Simulation summary

Formula; System; Method; Remark; Relative energy (polar Pca2_1 phase = 0) [meV per formula unit]
Hf0.5Zr0.5O2 in the tetragonal P42/nmc structure with Eu replacing 18.8% of the cations, charge-balanced by vacancies on 4.69% of the O sites; cell and ions relaxed to zero stress, single Hf13Zr13Eu6O61 SQS cell; DFT (PBEsol); "the same calculation in r2SCAN+rVV10 missed its lab check; the polar phase is strongly distorted; a more distorted form of the stress-free polar phase is lower; the tetragonal cell is distorted, and is tetragonal only on average; nearer to cubic than to tetragonal"; -79.5
non-polar orthorhombic (Pbcn) HfO2 with La on 12.5% of the cation sites and compensating vacancies on 3.12% of the O sites, with the dopants filling adjacent cation planes in turn, normal to the polar phase's c axis; stress-free, Hf28La4O62 cell; r2SCAN meta-GGA; "not checked against measurements; the polar phase is strongly distorted"; 44.2
tetragonal (P42/nmc) Hf0.5Zr0.5O2 with S on 6.25% of the anion sites; cell and ions relaxed to zero stress, single Hf16Zr16O60S4 SQS cell; HSE06 on r2SCAN+rVV10 geometries; "the same calculation in r2SCAN+rVV10 missed its lab check; the tetragonal cell is distorted, and is tetragonal only on average"; 40.2
monoclinic (P21/c) Hf0.25Zr0.75O2 with Sc on 6.25% of the cation sites and compensating vacancies on 1.56% of the O sites; stress-free, one quasi-random Zr23Hf7Sc2O63 cell; DFT-LDA; not checked against measurements; -42.0
C-doped monoclinic HfO2 (P21/c) with C on 3.12% of anion sites and charge-compensating vacancies on 3.12% of O sites; Hf32C2O60 supercell, cell shape and volume relaxed to zero stress; r2SCAN+rVV10; not checked against measurements; -67.6
tetragonal (P42/nmc) ZrO2 with Sr on 6.25% of the cation sites and Nb on 12.5% of the cation sites; stress-free, one quasi-random Zr26Nb4Sr2O64 cell; r2SCAN meta-GGA; "the same calculation in r2SCAN+rVV10 missed its lab check; the tetragonal cell is distorted, and is tetragonal only on average"; -0.4
Sc,V co-doped antipolar orthorhombic Pbca ZrO2 with 9.38% Sc and 9.38% V on the cation sites; cell and ions relaxed to zero stress, single Zr26Sc3V3O64 SQS cell; HSE06 on r2SCAN+rVV10 geometries; not checked against measurements; 41.9
Ca/W co-doped tetragonal HfO2 (P42/nmc) with 3.12% Ca and 3.12% W on the cation sites; cell and ions relaxed to zero stress, single Hf30CaWO64 SQS cell; r2SCAN+rVV10; this method missed its lab check; 55.5